Relaxed structures from a DFT study of P on C's site at the Si core of the 30° Shockley partial in SiC (F-43m)

They can include metastable forms and reference structures, such as a clean host or a free molecule. Learned potentials proposed many of the starting structures, and made any amorphous part.

The defect in the perfect supercell (C287PSi288, charge -1), relaxed in r2SCAN:
576
Lattice="16.0065 -15.0911 0 16.0065 15.0911 0 0 0 12.3218" pbc="T T T"
C 16.012 -13.2 0.001
Si 17.79 -12.573 0.001
C 12.449 -10.684 0.001
C 17.785 -10.688 0
Si 14.229 -10.057 0.001
Si 19.562 -10.062 0
C 8.892 -8.171 0.001
C 14.227 -8.172 0.001
C 19.56 -8.175 0
Si 10.67 -7.543 0
Si 16.005 -7.544 0
Si 21.336 -7.55 0.001
C 10.67 -5.658 0
C 16.004 -5.659 -0.001
C 21.336 -5.66 0
Si 7.114 -5.029 0
Si 12.448 -5.03 0
Si 17.78 -5.03 -0.001
Si 23.108 -5.039 0.009
C 7.116 -3.143 0
C 12.448 -3.144 -0.001
C 17.778 -3.143 -0.001
C 23.07 -3.143 0.025
C 28.507 -3.144 0.028
Si 3.564 -2.513 0.001
Si 8.894 -2.515 0
Si 14.225 -2.516 -0.001
Si 19.551 -2.512 0
C 3.561 -0.628 0.001
C 8.894 -0.63 0
C 14.227 -0.63 -0.001
C 19.559 -0.627 0
C 24.882 -0.58 0.026
C 30.247 -0.623 0.004
Si 0.013 0.007 0.003
Si 5.339 0 0.001
Si 10.671 -0.003 -0.001
Si 16.003 0 -0.001
Si 21.332 0.008 0.003
Si 26.683 0.015 0.011
C 5.337 1.885 0
C 10.672 1.883 0
C 16.006 1.886 -0.001
C 21.339 1.891 0.001
C 26.678 1.894 0.003
Si 7.115 2.51 0
Si 12.451 2.509 0
Si 17.782 2.517 0
Si 23.114 2.527 0.002
Si 28.459 2.525 0.004
C 7.113 4.396 -0.001
C 12.452 4.395 0.001
C 17.785 4.403 0
C 23.118 4.409 0.001
Si 8.892 5.017 0.002
Si 14.229 5.027 0
Si 19.562 5.034 0
Si 24.897 5.036 0.001
C 8.892 6.904 0.002
C 14.23 6.914 0.001
C 19.564 6.919 0
Si 10.683 7.501 0.017
Si 16.009 7.545 0.001
Si 21.342 7.55 0.001
C 10.69 9.386 0.027
C 16.011 9.432 0.001
C 21.343 9.435 0.001
Si 12.466 10.051 0.003
Si 17.79 10.062 0.001
C 17.793 11.949 0.002
Si 14.274 12.581 0.019
Si 24.773 -2.425 0.21
Si 15.121 -12.573 1.541
C 15.117 -10.688 1.541
C 20.454 -10.689 1.54
Si 11.56 -10.057 1.542
Si 16.896 -10.06 1.541
C 11.559 -8.172 1.541
C 16.894 -8.174 1.54
C 22.231 -8.175 1.539
Si 8.002 -7.543 1.541
Si 13.338 -7.544 1.541
Si 18.671 -7.546 1.54
C 8.003 -5.657 1.541
C 13.337 -5.659 1.54
C 18.669 -5.659 1.54
C 24.009 -5.661 1.541
Si 9.782 -5.029 1.541
Si 15.114 -5.03 1.54
Si 20.443 -5.032 1.542
C 4.451 -3.142 1.541
C 9.782 -3.144 1.54
C 15.113 -3.144 1.539
C 20.428 -3.143 1.548
Si 6.229 -2.514 1.541
Si 11.559 -2.516 1.54
Si 16.889 -2.515 1.54
C 0.897 -0.627 1.543
C 6.227 -0.628 1.541
C 11.56 -0.63 1.54
C 16.892 -0.628 1.539
C 22.221 -0.62 1.546
C 27.569 -0.625 1.543
Si 2.675 0.002 1.542
Si 8.005 -0.002 1.54
Si 13.339 -0.003 1.54
Si 18.669 0.003 1.54
Si 29.354 0.005 1.544
C 2.671 1.888 1.541
C 8.005 1.884 1.54
C 13.34 1.883 1.54
C 18.672 1.889 1.54
C 24.001 1.91 1.55
C 29.347 1.889 1.541
Si 4.449 2.515 1.54
Si 9.784 2.509 1.541
Si 15.117 2.513 1.54
Si 20.448 2.52 1.541
Si 25.787 2.526 1.545
C 9.784 4.395 1.541
C 15.118 4.4 1.54
C 20.451 4.406 1.54
C 25.787 4.408 1.542
Si 6.226 5.028 1.54
Si 11.566 5.014 1.545
Si 16.897 5.03 1.54
Si 22.229 5.037 1.542
C 16.898 6.917 1.54
C 22.23 6.922 1.541
Si 8.003 7.537 1.541
Si 13.347 7.538 1.544
Si 18.676 7.547 1.541
C 13.346 9.429 1.543
C 18.677 9.434 1.541
Si 15.128 10.058 1.544
Si 20.456 10.063 1.541
Si 16.914 12.578 1.547
Si 25.786 -5.041 1.551
C 25.79 -3.143 1.588
Si 22.19 -2.509 1.565
Si 27.577 -2.508 1.551
Si 23.991 0.038 1.565
C 11.57 6.897 1.552
C 15.14 11.947 1.553
C 16.008 -13.203 3.081
Si 17.787 -12.574 3.081
C 12.448 -10.688 3.081
C 17.785 -10.689 3.08
Si 14.227 -10.059 3.082
Si 19.564 -10.06 3.08
C 8.891 -8.17 3.081
C 14.226 -8.174 3.081
C 19.562 -8.174 3.08
Si 10.67 -7.543 3.082
Si 16.004 -7.545 3.08
Si 21.339 -7.546 3.08
C 10.67 -5.658 3.081
C 16.003 -5.66 3.08
C 21.339 -5.658 3.08
Si 7.115 -5.028 3.081
Si 12.447 -5.03 3.08
Si 17.778 -5.03 3.08
Si 23.114 -5.029 3.084
C 7.117 -3.143 3.081
C 12.447 -3.145 3.08
C 17.773 -3.144 3.082
C 23.112 -3.141 3.085
C 28.463 -3.145 3.083
Si 3.565 -2.513 3.083
Si 8.894 -2.515 3.08
Si 14.224 -2.516 3.08
Si 19.544 -2.511 3.085
Si 24.89 -2.508 3.112
C 3.562 -0.627 3.082
C 8.894 -0.63 3.08
C 14.226 -0.631 3.079
C 19.555 -0.625 3.082
C 24.894 -0.621 3.086
C 30.238 -0.628 3.082
Si 0.005 0.002 3.082
Si 5.339 0.001 3.081
Si 10.672 -0.002 3.081
Si 16.002 0 3.079
Si 21.328 0.01 3.085
Si 26.675 0.008 3.086
C 5.338 1.887 3.081
C 10.673 1.883 3.08
C 16.005 1.886 3.079
C 21.336 1.894 3.083
C 26.676 1.89 3.082
Si 7.116 2.514 3.081
Si 12.451 2.509 3.081
Si 17.782 2.518 3.08
Si 23.111 2.533 3.087
Si 28.456 2.519 3.082
C 7.115 4.401 3.08
C 12.454 4.393 3.083
C 17.785 4.403 3.08
C 23.116 4.413 3.083
Si 8.893 5.026 3.08
Si 14.23 5.027 3.082
Si 19.562 5.035 3.081
Si 24.896 5.037 3.082
C 8.895 6.915 3.08
C 14.233 6.914 3.082
C 19.564 6.92 3.081
Si 10.674 7.538 3.084
Si 16.011 7.544 3.081
Si 21.341 7.551 3.081
C 10.675 9.428 3.082
C 16.012 9.431 3.083
C 21.343 9.435 3.081
Si 12.454 10.059 3.081
Si 17.791 10.062 3.083
C 17.796 11.948 3.084
Si 14.238 12.578 3.085
Si 15.119 -12.574 4.622
C 15.117 -10.689 4.621
C 20.454 -10.689 4.62
Si 11.559 -10.058 4.622
Si 16.896 -10.06 4.621
C 11.559 -8.173 4.621
C 16.894 -8.174 4.62
C 22.232 -8.174 4.62
Si 8.003 -7.541 4.622
Si 13.337 -7.545 4.621
Si 18.672 -7.546 4.62
C 8.003 -5.657 4.621
C 13.336 -5.66 4.621
C 18.671 -5.658 4.62
C 24.01 -5.659 4.62
Si 9.781 -5.029 4.621
Si 15.113 -5.031 4.62
Si 20.447 -5.029 4.62
Si 25.79 -5.036 4.62
C 4.453 -3.142 4.621
C 9.782 -3.144 4.621
C 15.111 -3.145 4.62
C 20.441 -3.141 4.62
C 25.792 -3.146 4.621
Si 6.23 -2.514 4.621
Si 11.56 -2.516 4.621
Si 16.885 -2.515 4.62
Si 22.216 -2.511 4.62
Si 27.573 -2.513 4.622
C 0.893 -0.628 4.622
C 6.228 -0.628 4.621
C 11.561 -0.631 4.62
C 16.89 -0.628 4.62
C 22.224 -0.623 4.621
C 27.567 -0.628 4.622
Si 2.672 0.001 4.621
Si 8.006 0 4.621
Si 13.339 -0.004 4.62
Si 18.665 0.004 4.62
Si 24.001 0.013 4.622
Si 29.349 0.001 4.622
C 2.67 1.887 4.621
C 8.005 1.886 4.62
C 13.341 1.881 4.62
C 18.67 1.89 4.62
C 24.004 1.897 4.622
C 29.345 1.887 4.622
Si 4.449 2.516 4.621
Si 9.784 2.512 4.62
Si 15.118 2.513 4.62
Si 20.447 2.523 4.621
Si 25.785 2.52 4.622
C 9.784 4.399 4.62
C 15.12 4.399 4.62
C 20.45 4.408 4.621
C 25.786 4.405 4.622
Si 6.225 5.029 4.62
Si 11.565 5.024 4.62
Si 16.898 5.03 4.621
Si 22.227 5.041 4.622
C 11.565 6.912 4.62
C 16.899 6.916 4.621
C 22.23 6.924 4.622
Si 8.004 7.543 4.62
Si 13.344 7.542 4.62
Si 18.677 7.546 4.621
C 13.343 9.431 4.621
C 18.679 9.432 4.622
Si 15.124 10.059 4.622
Si 20.457 10.063 4.622
C 15.124 11.946 4.622
Si 16.905 12.576 4.622
Si 24.89 -2.508 6.13
C 16.008 -13.204 6.161
Si 17.787 -12.574 6.161
C 12.449 -10.688 6.161
C 17.785 -10.688 6.161
Si 14.227 -10.059 6.161
Si 19.563 -10.06 6.16
C 8.891 -8.17 6.161
C 14.226 -8.174 6.161
C 19.562 -8.174 6.16
Si 10.669 -7.543 6.161
Si 16.004 -7.545 6.16
Si 21.34 -7.546 6.16
C 10.67 -5.658 6.161
C 16.003 -5.66 6.16
C 21.338 -5.658 6.159
Si 7.115 -5.028 6.161
Si 12.448 -5.03 6.161
Si 17.778 -5.03 6.159
Si 23.113 -5.03 6.155
C 7.117 -3.143 6.161
C 12.447 -3.145 6.161
C 17.773 -3.144 6.158
C 23.111 -3.141 6.155
C 28.462 -3.145 6.16
Si 3.565 -2.513 6.16
Si 8.894 -2.515 6.161
Si 14.224 -2.516 6.16
Si 19.544 -2.512 6.154
C 3.562 -0.627 6.161
C 8.894 -0.63 6.16
C 14.226 -0.631 6.161
C 19.555 -0.626 6.159
C 24.893 -0.621 6.156
C 30.238 -0.628 6.161
Si 0.005 0.003 6.161
Si 5.34 0.001 6.161
Si 10.672 -0.003 6.16
Si 16.002 0 6.161
Si 21.328 0.01 6.157
Si 26.675 0.006 6.157
C 5.338 1.887 6.16
C 10.673 1.883 6.16
C 16.006 1.886 6.161
C 21.336 1.894 6.16
C 26.676 1.89 6.162
Si 7.116 2.514 6.16
Si 12.452 2.509 6.159
Si 17.782 2.517 6.161
Si 23.111 2.533 6.156
Si 28.456 2.519 6.162
C 7.115 4.401 6.16
C 12.454 4.393 6.157
C 17.785 4.403 6.162
C 23.116 4.413 6.16
Si 8.894 5.026 6.16
Si 14.23 5.026 6.159
Si 19.561 5.034 6.162
Si 24.896 5.037 6.161
C 8.894 6.914 6.159
C 14.233 6.914 6.159
C 19.564 6.919 6.162
Si 10.673 7.537 6.156
Si 16.01 7.544 6.16
Si 21.341 7.551 6.162
C 10.675 9.427 6.159
C 16.012 9.43 6.16
C 21.343 9.435 6.162
Si 12.454 10.059 6.161
Si 17.791 10.062 6.16
C 17.796 11.948 6.159
Si 14.237 12.577 6.158
Si 15.12 -12.574 7.701
C 15.117 -10.688 7.702
C 20.453 -10.689 7.7
Si 11.56 -10.057 7.701
Si 16.896 -10.06 7.701
C 11.559 -8.172 7.702
C 16.894 -8.174 7.7
C 22.23 -8.175 7.7
Si 8.002 -7.543 7.702
Si 13.338 -7.544 7.701
Si 18.671 -7.546 7.7
C 8.003 -5.657 7.702
C 13.337 -5.659 7.701
C 18.668 -5.659 7.699
C 24.008 -5.661 7.698
Si 9.782 -5.029 7.702
Si 15.114 -5.03 7.7
Si 20.443 -5.032 7.697
Si 25.786 -5.041 7.691
C 4.451 -3.142 7.701
C 9.782 -3.144 7.701
C 15.113 -3.144 7.701
C 20.428 -3.143 7.691
C 25.789 -3.144 7.654
Si 6.229 -2.514 7.702
Si 11.559 -2.516 7.701
Si 16.889 -2.515 7.7
Si 22.19 -2.509 7.677
Si 27.577 -2.508 7.691
C 0.897 -0.627 7.7
C 6.227 -0.629 7.701
C 11.56 -0.631 7.701
C 16.892 -0.629 7.701
C 22.22 -0.621 7.695
C 27.569 -0.626 7.701
Si 2.675 0.002 7.701
Si 8.005 -0.002 7.7
Si 13.339 -0.003 7.701
Si 18.669 0.003 7.7
Si 23.99 0.038 7.677
Si 29.353 0.005 7.701
C 2.671 1.888 7.701
C 8.005 1.884 7.7
C 13.34 1.883 7.7
C 18.671 1.889 7.701
C 24.001 1.91 7.693
C 29.346 1.889 7.702
Si 4.449 2.515 7.7
Si 9.784 2.509 7.7
Si 15.117 2.513 7.701
Si 20.448 2.52 7.701
Si 25.787 2.526 7.7
C 9.784 4.395 7.698
C 15.118 4.4 7.701
C 20.451 4.405 7.702
C 25.787 4.408 7.702
Si 6.226 5.028 7.7
Si 11.566 5.014 7.695
Si 16.897 5.03 7.702
Si 22.229 5.037 7.702
C 11.57 6.897 7.689
C 16.898 6.917 7.702
C 22.23 6.921 7.702
Si 8.002 7.537 7.697
Si 13.346 7.538 7.698
Si 18.676 7.547 7.702
C 13.345 9.428 7.698
C 18.677 9.433 7.702
Si 15.128 10.057 7.698
Si 20.456 10.063 7.702
C 15.14 11.946 7.69
Si 16.914 12.578 7.697
Si 24.772 -2.425 9.031
C 16.011 -13.2 9.242
Si 17.789 -12.573 9.241
C 12.449 -10.684 9.242
C 17.785 -10.688 9.241
Si 14.229 -10.056 9.242
Si 19.563 -10.061 9.241
C 8.892 -8.171 9.242
C 14.227 -8.172 9.241
C 19.56 -8.175 9.24
Si 21.335 -7.551 9.238
Si 10.67 -7.543 9.242
Si 16.005 -7.544 9.241
C 10.67 -5.658 9.242
C 16.004 -5.659 9.241
C 21.336 -5.661 9.239
Si 7.115 -5.028 9.242
Si 12.448 -5.03 9.241
Si 17.78 -5.03 9.24
Si 23.109 -5.039 9.231
C 7.116 -3.143 9.242
C 12.448 -3.145 9.241
C 17.778 -3.144 9.241
C 23.07 -3.143 9.216
C 28.507 -3.145 9.215
Si 3.564 -2.513 9.242
Si 8.893 -2.516 9.241
Si 14.225 -2.516 9.241
Si 19.551 -2.512 9.239
C 3.561 -0.628 9.242
C 8.894 -0.63 9.241
C 14.227 -0.63 9.241
C 19.558 -0.627 9.241
C 24.882 -0.581 9.216
C 30.247 -0.623 9.24
Si 0.013 0.006 9.24
Si 5.339 0 9.241
Si 10.672 -0.003 9.241
Si 16.003 0 9.241
Si 21.331 0.007 9.238
Si 26.683 0.016 9.233
C 5.337 1.885 9.241
C 10.672 1.883 9.24
C 16.006 1.886 9.241
C 21.339 1.891 9.241
C 26.678 1.894 9.241
Si 7.115 2.511 9.241
Si 12.451 2.509 9.24
Si 17.782 2.517 9.242
Si 23.114 2.527 9.242
Si 28.459 2.524 9.24
C 7.113 4.396 9.24
C 12.452 4.394 9.239
C 17.785 4.403 9.242
C 23.118 4.409 9.242
Si 8.892 5.016 9.238
Si 14.229 5.027 9.241
Si 19.562 5.034 9.242
Si 24.897 5.036 9.242
C 8.892 6.904 9.238
C 14.231 6.914 9.241
C 19.564 6.919 9.242
Si 10.683 7.502 9.223
Si 16.009 7.545 9.241
Si 21.341 7.549 9.242
C 10.689 9.386 9.214
C 16.011 9.432 9.241
C 21.343 9.434 9.242
Si 12.465 10.05 9.239
Si 17.79 10.062 9.242
C 17.793 11.948 9.241
Si 14.275 12.581 9.225
Si 15.129 -12.563 10.783
C 15.121 -10.682 10.782
C 20.449 -10.694 10.781
Si 11.56 -10.056 10.783
Si 16.898 -10.057 10.782
C 11.559 -8.172 10.782
C 16.895 -8.171 10.781
C 22.217 -8.192 10.78
Si 8.003 -7.542 10.783
Si 13.338 -7.544 10.782
Si 18.672 -7.545 10.781
C 8.003 -5.657 10.782
C 13.337 -5.659 10.781
C 18.672 -5.658 10.781
C 23.977 -5.704 10.78
Si 25.789 -5.294 10.781
Si 9.781 -5.03 10.782
Si 15.115 -5.03 10.781
Si 20.448 -5.03 10.781
C 4.45 -3.142 10.782
C 9.782 -3.144 10.782
C 15.114 -3.144 10.781
C 20.444 -3.142 10.78
P 25.79 -3.144 10.781
Si 6.228 -2.515 10.782
Si 11.56 -2.516 10.781
Si 16.89 -2.515 10.781
Si 22.212 -2.506 10.781
Si 27.817 -2.427 10.783
C 0.896 -0.627 10.783
C 6.227 -0.629 10.782
C 11.56 -0.63 10.781
C 16.893 -0.628 10.781
C 22.225 -0.624 10.782
C 27.599 -0.582 10.783
Si 2.675 0.001 10.782
Si 8.005 -0.002 10.782
Si 13.338 -0.003 10.781
Si 18.669 0.002 10.781
Si 23.996 0.016 10.783
Si 29.38 0.035 10.783
C 2.67 1.887 10.782
C 8.004 1.884 10.781
C 13.339 1.883 10.781
C 18.672 1.888 10.781
C 24.006 1.896 10.783
C 29.357 1.908 10.783
Si 4.447 2.512 10.782
Si 9.783 2.508 10.781
Si 15.117 2.514 10.781
Si 20.45 2.52 10.782
Si 25.787 2.521 10.783
C 9.783 4.395 10.781
C 15.118 4.4 10.781
C 20.451 4.405 10.782
C 25.787 4.405 10.783
Si 6.219 5.016 10.781
Si 11.565 5.016 10.781
Si 16.896 5.03 10.782
Si 22.229 5.036 10.782
C 11.565 6.903 10.781
C 16.897 6.917 10.782
C 22.23 6.921 10.783
Si 7.983 7.503 10.781
Si 13.345 7.536 10.781
Si 18.676 7.547 10.782
C 13.345 9.429 10.782
C 18.677 9.433 10.782
Si 15.129 10.06 10.783
Si 20.456 10.063 10.783
C 15.133 11.949 10.783
Si 16.912 12.578 10.782
